AlCo$_{2}$Fe$_{2}$ (R$\bar{3}$m) was studied in r²SCAN+rVV10, where its V/N equals 11.5 Å³/atom.